Simulation summary

Q: What does rev-vdW-DF2 give for Ir(100) with adsorbed Ir(CH2CHCHCH)?
A: The shortest bond from adsorbate Ir to surface Ir is 2.54 Å, the shortest bond from adsorbate C to surface Ir is 2.07 Å, the longest C-C bond length within the adsorbate is 1.50 Å and the longest Ir-C bond length within the adsorbate is 2.29 Å.